- Cd2SSe (R-3m): PBE average volume per atom 22.3 A^3/atom
- CeRh$_{2}$P$_{2}$ (P4/nmm): revPBE calculated band gap E$_{g}$ 0.00 eV